YZnPS in P3m1
functional: r2SCAN
ΔHf: -1.43 eV atom⁻¹

RbCl3 in P4/mmm
functional: r2SCAN+rVV10
ΔHf: -1.22 eV atom⁻¹

Bi3SbBrCl3 in C2/m
functional: r2SCAN+rVV10
ΔHf: -0.71 eV atom⁻¹

Si2IBr in P3m1
functional: r2SCAN+rVV10
ΔHf: -0.32 eV atom⁻¹

Cs3Tl5 in C2/c
functional: r2SCAN+rVV10
ΔHf: -0.16 eV atom⁻¹

Cd(N3)2 in R-3m
functional: r2SCAN
ΔHf: 0.59 eV atom⁻¹
experimental value: Cd(N3)2 (Pbca): formation enthalpy 107.8 kcal/mol (298 K)

RbTe in P63/mmc
functional: PBE
ΔHf: -0.82 eV atom⁻¹

PbNb2O6 in C2/c
functional: r2SCAN
ΔHf: -2.61 eV atom⁻¹

IrPt2B3 in C2/m
functional: r2SCAN
ΔHf: -0.16 eV atom⁻¹

LiBi2NbO6 in R3
functional: r2SCAN
ΔHf: -2.00 eV atom⁻¹

Cu2IBr in P-4m2
functional: rev-vdW-DF2
ΔHf: -0.18 eV atom⁻¹

PtBeSi in F-43m
functional: r2SCAN
ΔHf: -0.51 eV atom⁻¹

CaAl2Si2 in P-3m1
functional: r2SCAN
ΔHf: -0.35 eV atom⁻¹

Sr2AlAsO6 in Fm-3m
functional: HSE06
ΔHf: -2.51 eV atom⁻¹

Na2Sr2PbO5 in Cm
functional: r2SCAN
ΔHf: -2.04 eV atom⁻¹

Sc4CS3 in R-3m
functional: r2SCAN
ΔHf: -1.82 eV atom⁻¹